Simulation summary

Calculations on BaPtSi in P2₁3, cubic with PBE (remark: doubtful: it includes the strain energy of another functional's geometry) yield an energy of formation of -0.94 eV per atom.
With LDA, we obtain for FeCo₇ in Pmm2, orthorhombic (remark: doubtful: it includes the strain energy of another functional's geometry) an energy of formation of 0.07 eV per atom.
Calculations on GaAlBN₃ in P3m1, trigonal with rev-vdW-DF2 yield an energy of formation of -0.26 eV per atom.
Calculations on In₅P₃Sb₂ in R3m, rhombohedral with r2SCAN yield an energy of formation of -0.26 eV per atom.
Calculations on ZrCd2 in P63/mmc with SevenNet-l3i5 (machine-learned potential) yield an energy of formation of -0.05 eV per atom.
Calculations on InGaSe2 in P3m1 with LDA yield an energy of formation of -0.52 eV per atom.
Calculations on Ag₂In₂Si in Cm, monoclinic with PBEsol yield an energy of formation of 0.17 eV per atom.
Calculations on Ba₆N₂PSb in P4/mmm, tetragonal with PBEsol yield an energy of formation of -0.72 eV per atom.
With PBEsol, we obtain for TiSiN₂O in Cc, monoclinic (remark: doubtful: it includes the strain energy of another functional's geometry) an energy of formation of -1.72 eV per atom.
In experiments on AlH3 (R-3c), the formation enthalpy is -11 kJ/mol (298 K, polymeric solid). With PBE, we obtain for alpha′-aluminum hydride an energy of formation of -0.01 eV per atom.
With r²SCAN+D3(BJ), we obtain for Ge₁₁Sn₃ in Cm, monoclinic (remark: doubtful: it includes the strain energy of another functional's geometry) an energy of formation of 0.04 eV per atom.
With PBE, we obtain for CdNiTe₂ in R-3m, rhombohedral (remark: doubtful: it includes the strain energy of another functional's geometry) an energy of formation of -0.14 eV per atom.